| crystal | system | functional | remark | (0/+) defect level below the bottom of the conduction band [eV] | (-/0) defect level below the bottom of the conduction band [eV] | (0/+) defect level above the top of the valence band [eV] | (-/0) defect level above the top of the valence band [eV] |
|---|---|---|---|---|---|---|---|
| substitutional nitrogen impurity (N_O) in amorphous InGaZnO₄ prepared by melt quenching at 270 K/ps | O position, pre-defect bond distances (Å): 1.90 (Ga), 1.98 (Zn), 2.05 (Zn), 2.19 (In) | HISS | a learned potential made the glass; not checked against measurements, and a related check on crystals missed; a single hole may be bound too weakly; one site in one model | 1.22 | 1.15 | 2.34 | 2.42 |